Simulation summary

* monoclinic Tl4P2O7 (space group C2/c, no. 15): r2SCAN field gradient Vzz (P) 6.22 ×10²¹ V/m², field gradient's asymmetry (P) 0.19
* orthorhombic LaRh2Sn (space group Pmmn, no. 59): r2SCAN field gradient Vzz (Sn) 10.3 ×10²¹ V/m², field gradient's asymmetry (Sn) 0.46
* rhombohedral Sc3MnNi8 (space group R3m, no. 160): r2SCAN field gradient Vzz (Mn) -0.29 ×10²¹ V/m², field gradient's asymmetry (Mn) 0.00, quadrupole coupling size (Mn) 2.32 MHz, highest NQR line (Mn) 0.697 MHz
* tetragonal Rh2CoSb (space group I4/mmm, no. 139): r2SCAN field gradient Vzz (Rh) 3.91 ×10²¹ V/m², field gradient's asymmetry (Rh) 0.00, field gradient Vzz (Co) -3.53 ×10²¹ V/m², field gradient's asymmetry (Co) 0.00, quadrupole coupling size (Co) 35.9 MHz, highest NQR line (Co) 7.69 MHz
* rhombohedral La8Ir3PdTe4 (space group R-3m, no. 166): r²SCAN+rVV10 field gradient Vzz (Pd) -2.51 ×10²¹ V/m², field gradient's asymmetry (Pd) 0.00, quadrupole coupling size (Pd) 40.0 MHz, highest NQR line (Pd) 12.0 MHz
* orthorhombic TaSeS2 (space group Pnma, no. 62): r2SCAN field gradient Vzz (Ta) -11.5 ×10²¹ V/m², field gradient's asymmetry (Ta) 0.71, quadrupole coupling size (Ta) 880 MHz, highest NQR line (Ta) 178 MHz, field gradient Vzz (Se) 27.9 ×10²¹ V/m², field gradient's asymmetry (Se) 0.20
* rhombohedral BiSiSe3 (space group R-3, no. 148): r²SCAN+rVV10 field gradient Vzz (Bi) 7.36 ×10²¹ V/m², field gradient's asymmetry (Bi) 0.00, quadrupole coupling size (Bi) 75.1 MHz, highest NQR line (Bi) 12.5 MHz, field gradient Vzz (Si) -3.15 ×10²¹ V/m², field gradient's asymmetry (Si) 0.00
* Mg4Ag (space group I4/m): r2SCAN field gradient Vzz (Mg) 0.39 ×10²¹ V/m², field gradient's asymmetry (Mg) 0.10, quadrupole coupling size (Mg) 1.88 MHz, highest NQR line (Mg) 0.564 MHz, field gradient Vzz (Ag) -0.39 ×10²¹ V/m², field gradient's asymmetry (Ag) 0.00
* Ag6Ga3Al2 (space group R-3m): r2SCAN field gradient Vzz (Al) -0.91 ×10²¹ V/m², field gradient's asymmetry (Al) 0.00, quadrupole coupling size (Al) 3.21 MHz, highest NQR line (Al) 0.964 MHz
* monoclinic Sr2Ni(BO3)2 (space group C2/m, no. 12): r²SCAN+U field gradient Vzz (Sr) 5.23 ×10²¹ V/m², field gradient's asymmetry (Sr) 0.05, quadrupole coupling size (Sr) 38.6 MHz, highest NQR line (Sr) 6.43 MHz, field gradient Vzz (Ni) 5.22 ×10²¹ V/m², field gradient's asymmetry (Ni) 0.04
* orthorhombic La4ZnTe3 (space group Cmmm, no. 65): r²SCAN+rVV10 field gradient Vzz (Zn) 3.62 ×10²¹ V/m², field gradient's asymmetry (Zn) 0.50, quadrupole coupling size (Zn) 10.7 MHz, highest NQR line (Zn) 3.06 MHz
* monoclinic SnSbSe2Br (space group P2_1/m, no. 11): r²SCAN+rVV10 field gradient Vzz (Br) -21.2 ×10²¹ V/m², field gradient's asymmetry (Br) 0.09, quadrupole coupling size (Br) 158 MHz, highest NQR line (Br) 79.3 MHz
* Bi2InO5 (space group Pnma): r2SCAN field gradient Vzz (In) 4.71 ×10²¹ V/m², field gradient's asymmetry (In) 0.68, quadrupole coupling size (In) 87.9 MHz, highest NQR line (In) 14.1 MHz
* orthorhombic CsCdHfF7 (space group Cmcm, no. 63): r2SCAN field gradient Vzz (Cs) -8.38 ×10²¹ V/m², field gradient's asymmetry (Cs) 0.79, quadrupole coupling size (Cs) 0.695 MHz, highest NQR line (Cs) 0.139 MHz, field gradient Vzz (Cd) -6.58 ×10²¹ V/m², field gradient's asymmetry (Cd) 0.50
* orthorhombic K2RaCl4 (space group Cmcm, no. 63): r²SCAN+rVV10 field gradient Vzz (K) -0.77 ×10²¹ V/m², field gradient's asymmetry (K) 0.54, quadrupole coupling size (K) 1.13 MHz, highest NQR line (K) 0.590 MHz, field gradient Vzz (Ra) -19.4 ×10²¹ V/m², field gradient's asymmetry (Ra) 0.76
* rhombohedral K2LiRh3F12 (space group R-3m, no. 166): r2SCAN field gradient Vzz (K) 0.72 ×10²¹ V/m², field gradient's asymmetry (K) 0.00, quadrupole coupling size (K) 1.05 MHz, highest NQR line (K) 0.526 MHz, field gradient Vzz (Li) 0.029 ×10²¹ V/m², field gradient's asymmetry (Li) 0.00